First-principles data

Pd4AuB (space group C2/c), (100) surface by r2SCAN => work function Φ 4.83 eV
SrPd4As2 (space group Cmmm), (010) surface by r2SCAN => work function Φ 2.15 eV
Zr4N5 (space group C2/m, no. 12), (1 0 1) surface plane by r2SCAN => work function Φ 2.87 eV
Sc5OsZn4 (space group P4/mmm), (105) surface by r2SCAN => work function Φ 3.82 eV
θ-Ni2Si, (11-24) surface plane, no spin by PBEsol => work function Φ 4.99 eV; vs observed: Ni2Si (Pnma): work function 4.94 eV
Fe5Ir (space group Cmmm, no. 65), (0 2 1) surface plane by r2SCAN => work function Φ 4.04 eV
WNi6Al (space group P4/mmm), (112) surface, no spin by r2SCAN => work function Φ 5.04 eV
Y2Os3B5 (space group C2, no. 5), (2 0 -1) surface plane by r2SCAN => work function Φ 2.80 eV